DFT results

pyroxene CoGe$_{2}$O$_{6}$Sr, (001) facet, thickness t = 10.5 Å
functional: r²SCAN
electron affinity χ: 2.89 eV

AgAs$_{3}$Ca$_{2}$Cu$_{4}$ (P$\bar{4}$m2), V$_{\mathrm{As}}^{0}$ (4-fold site), 30-atom supercell
functional: r2SCAN+D4
average DOS within approximately ±0.4 eV of the Fermi level: 0.296 states/eV per atom

Ga4Se3S (C2/m), sheet, 2 layers
functional: HISS+SOC
electron affinity χ: 3.61 eV

AlB2-type B$_{2}$Mo, Na$_{\mathrm{Mo}}$, substitution level 1/18
functional: PBEsol
average DOS within approximately ±0.4 eV of the Fermi level: 0.462 states/eV per atom